{"formula": "H/Si(110) surface, H-covered everywhere but the reaction site", "case": "reaction SiH4(g) → SiH3* + H* (dissociative adsorption) at two bonded surface atoms (bare Si and bare Si), 1.25 nm² cell", "xc": "HSE06-D3(BJ)//r2SCAN+rVV10 with a ωB97M-V cluster correction", "remark": "not checked against measurements", "E_ads before reaction (negative = bound) [eV]": -0.40, "reaction energy relative to the separated reactants [eV]": -2.35}
{"formula": "amorphous SiO2 with 2.1 OSiMe3 and 2.1 OH per nm²", "case": "etch step (*O)3Si(OH) + HF(g) → (*O)3SiF + H2O(g) (HF replacing OH), at the Si that starts bonded to O at 1.60, O at 1.61, O at 1.62 and O at 1.65 Å, whose 1.62 Å bond breaks, 1.45 nm² cell", "xc": "HSE06-D3(BJ)//r2SCAN+rVV10", "remark": "not checked against measurements; one patch of a glass that a learned potential made; one site of one small amorphous model", "adsorption energy E_ads before reaction (negative = exothermic) [eV]": -0.46, "reaction energy from separated reactants to separated products [eV]": -0.07, "relative energy of the adsorbed product state (separated reactants = 0) [eV]": -0.62, "desorption energy of the gas-phase product [eV]": 0.55}
{"formula": "H/Si(001)-(2×1), H-covered everywhere but the reaction site", "case": "reaction SiH3Cl(g) → SiH3* + Cl* (dissociative adsorption; SiH3 goes to the Ge atom and Cl to the Si atom) at the two atoms of one dimer (bare Si and bare Ge), 2.36 nm² cell", "xc": "HSE06-D3(BJ)//r2SCAN+rVV10", "remark": "not checked against measurements", "E_ads before reaction (negative = bound) [eV]": -0.53, "reaction energy relative to the separated reactants [eV]": -2.32}
{"formula": "otherwise H-terminated 4H-SiC(000-1) with bilayer steps", "case": "reaction Si2H6(g) → SiH3* + SiH3* (dissociative adsorption; SiH3 goes to the C atom and SiH3 to the Si atom) at an atom of a step's edge and a top atom bonded to it (bare Si and bare C), 2.62 nm² cell", "xc": "RPBE//r2SCAN+rVV10", "remark": "not checked against measurements", "E_ads before reaction (negative = bound) [eV]": 0.30, "reaction energy relative to the separated reactants, product at the best site found [eV]": -1.82}